VGaC2 (space group R3m, #160), W-on-vanadium substitution, 1 in 7 by LAK (remark: doubtful) -> total spin magnetic moment of the cell 0.448 μ_B, largest local magnetic moment (spin contribution) 0.078 μ_B